Computed values

Compound	System	Theory	Remark	Atoms-in-molecules (AIM) charge on the Si undergoing attack [e]	AIM charge on the departing hydrogen atom [e]
silicon (amorphous, hydrogenated, 10 at.% H, cell formula H₁₂Si₁₀₈)	reaction Si-H + HCl → Si-Cl + H2 of one molecule with one Si-H bond, at one 1.49 Å bond picked as typical, with the attacked Si bonded to 2 H and 2 Si, and the leaving H to 1 Si, before the molecule comes	r2SCAN+rVV10	a learned potential made the glass	1.36	-0.63